At the r²SCAN molecular dynamics level, the recoil ejection of Si from the surface of Si(100)-(2×1):H with one H per dimer Si atom (kick along the outward normal to the Si atom, which has 4 Si-Si bonds to the surface and lies 2.61 Å below the highest atom, 1.18 nm² cell at 0 K, one trajectory after a recoil of 12.36 eV) shows a ΔPE at 5.97 fs of 1.55 eV, a ΔPE at 12.64 fs of 3.77 eV, a ΔPE at 18.95 fs of 4.28 eV, a ΔPE at 27.7 fs of 4.90 eV, a ΔPE at 36.4 fs of 5.97 eV and a ΔPE at 46.03 fs of 7.03 eV.